DFT results

| compound | case | functional | remark | initial-state O 1s core-level shift (CLS) from the mean O binding energy in the defect-free film [eV] | initial-state chemical shift of the O 1s XPS binding energy from the same atom's defect-free value [eV] |
|---|---|---|---|---|---|
| amorphous ternary oxide containing gallium and zinc in a mole ratio of 1 to 5 | O atom (bonded to 1 Ga and 3 Zn; 3.93 Å from the defect) at interstitial H (charge -1; as H on metal; nearest metals Zn at 1.6 Å, Zn at 1.8 Å, Zn at 3.0 Å, Zn at 3.0 Å and Zn at 3.2 Å) | r²SCAN | not checked against measurements; a learned potential made the glass; usually not the lowest form at this charge; without the cell's charged background, about 0.2 eV higher per unit of positive charge; with the core hole its sign may differ | -0.22 | -0.18 |
| amorphous ternary oxide containing indium and gallium in a mole ratio of 1 to 5 | O atom (bonded to 3 Ga; to 1 In and 2 Ga without the defect; 2.10 Å from the defect) at an O vacancy holding one H (charge -1; as H on metal; the missing O was bonded to 3 Ga; nearest metals Ga at 1.8 Å, Ga at 1.8 Å, Ga at 2.6 Å, Ga at 3.4 Å and Ga at 3.5 Å) | r²SCAN | not checked against measurements; a learned potential made the glass; metals trap two of the electrons, and in HSE06 such forms are almost never as stable as charge +1; includes a lasting rearrangement of the glass; without the cell's charged background, about 0.2 eV higher per unit of positive charge; with the core hole its sign may differ | 0.07 | -0.11 |
| a-InGaZnO (In:Ga:Zn = 3:2:1) | O atom (bonded to 2 In, 1 Ga and 1 Zn; 3.98 Å from the defect) at interstitial H (charge +1; as a hydroxyl; nearest metals Ga at 2.4 Å, In at 2.6 Å, Ga at 2.7 Å, Ga at 3.1 Å and Ga at 3.2 Å) | r²SCAN | not checked against measurements; a learned potential made the glass; includes a lasting rearrangement of the glass; without the cell's charged background, about 0.2 eV higher per unit of positive charge; with the core hole its sign may differ | -0.22 | 0.17 |
| amorphous In-Zn oxide (In:Zn = 1:5) | O atom (bonded to 3 Zn; to 4 Zn without the defect; 3.76 Å from the defect) at an O vacancy holding one H (charge +1; as H on metal; the missing O was bonded to 1 In and 3 Zn; nearest metals In at 2.0 Å, Zn at 2.1 Å, Zn at 2.3 Å, Zn at 3.1 Å and Zn at 3.2 Å) | r²SCAN | not checked against measurements; a learned potential made the glass; without the cell's charged background, about 0.2 eV higher per unit of positive charge; with the core hole its sign may differ | -0.27 | -0.43 |
| amorphous ternary oxide containing indium and gallium in a mole ratio of 1 to 2 | O atom (bonded to 1 In and 2 Ga; 3.16 Å from the defect) at an O vacancy (charge +2; the missing O was bonded to 1 In and 2 Ga; nearest metals Ga at 2.4 Å, In at 2.5 Å, Ga at 2.5 Å, In at 3.1 Å and Ga at 3.6 Å) | r²SCAN | not checked against measurements; a learned potential made the glass; includes a lasting rearrangement of the glass; without the cell's charged background, about 0.2 eV higher per unit of positive charge; with the core hole its sign may differ | 0.27 | 0.26 |
| a-InGaZnO (In:Ga:Zn = 1:4:1) | O atom (bonded to 3 Ga; 2.23 Å from the defect) at interstitial H (charge +1; as a hydroxyl; nearest metals Ga at 2.4 Å, Ga at 2.4 Å, Zn at 2.4 Å, Ga at 2.8 Å and Zn at 3.1 Å) | r²SCAN | not checked against measurements; a learned potential made the glass; without the cell's charged background, about 0.2 eV higher per unit of positive charge; with the core hole its sign may differ | 0.07 | 0.20 |
| a-InGaZnO (In:Ga:Zn = 1:2:1) | O atom (bonded to 2 In, 1 Ga and 1 Zn; 2.68 Å from the defect) at an O vacancy holding one H (charge +1; as H on metal; the missing O was bonded to 1 In and 2 Ga; nearest metals Ga at 1.8 Å, In at 2.3 Å, Zn at 2.8 Å, Zn at 2.8 Å and Zn at 3.1 Å) | r²SCAN | not checked against measurements; a learned potential made the glass; without the cell's charged background, about 0.2 eV higher per unit of positive charge; with the core hole its sign may differ | -0.14 | 0.11 |
| amorphous ternary oxide containing indium and gallium in a mole ratio of 3 to 1 | O atom (bonded to 2 In and 1 Ga; 2.60 Å from the defect) at an O vacancy (charge +2; the missing O was bonded to 2 In and 2 Ga; nearest metals Ga at 2.2 Å, Ga at 2.3 Å, In at 2.3 Å, In at 2.4 Å and Ga at 3.6 Å) | r²SCAN | not checked against measurements; a learned potential made the glass; without the cell's charged background, about 0.2 eV higher per unit of positive charge; with the core hole its sign may differ | -0.05 | 0.27 |
| amorphous Ga-Zn oxide (Ga:Zn = 2:1) | O atom (bonded to 2 Ga and 1 Zn; 3.38 Å from the defect) at interstitial H (charge -1; as a hydroxyl; nearest metals Zn at 2.3 Å, Ga at 2.4 Å, Ga at 2.5 Å, Ga at 2.7 Å and Ga at 2.8 Å) | r²SCAN | not checked against measurements; a learned potential made the glass; metals trap two of the electrons; includes a lasting rearrangement of the glass; without the cell's charged background, about 0.2 eV higher per unit of positive charge; with the core hole its sign may differ | 0.18 | 0.28 |
| amorphous ternary oxide containing indium and gallium in a mole ratio of 2 to 1 | O atom (bonded to 3 In; to 3 In and 1 Ga without the defect; 3.34 Å from the defect) at interstitial H (charge +1; as a hydroxyl; nearest metals Ga at 2.3 Å, In at 2.4 Å, Ga at 2.6 Å, In at 3.0 Å and In at 3.4 Å) | r²SCAN | not checked against measurements; a learned potential made the glass; without the cell's charged background, about 0.2 eV higher per unit of positive charge; with the core hole its sign may differ | -0.12 | -0.07 |
| a-InGaZnO (In:Ga:Zn = 2:1:3) | O atom (bonded to 1 Ga and 3 Zn; to 1 In, 1 Ga and 2 Zn without the defect; 1.94 Å from the defect) at an O vacancy with two H 3.6 and 3.9 Å away (charge +2; as one H on metal and a hydroxyl; the missing O was bonded to 1 In and 3 Zn; the metals nearest to the vacant site are Zn at 1.7 Å, Zn at 2.2 Å, Zn at 2.2 Å, In at 2.5 Å and Zn at 3.0 Å) | r²SCAN | not checked against measurements; a learned potential made the glass; without the cell's charged background, about 0.2 eV higher per unit of positive charge; with the core hole its sign may differ | 0.43 | -0.28 |
| a-InGaZnO (In:Ga:Zn = 2:3:1) | O atom (bonded to 2 Ga and 1 Zn; 3.73 Å from the defect) at interstitial H (charge +1; as a hydroxyl; nearest metals Ga at 2.4 Å, In at 2.5 Å, Ga at 2.5 Å, Ga at 2.8 Å and Ga at 3.0 Å) | r²SCAN | not checked against measurements; a learned potential made the glass; includes a lasting rearrangement of the glass; without the cell's charged background, about 0.2 eV higher per unit of positive charge; with the core hole its sign may differ | 0.07 | 0.03 |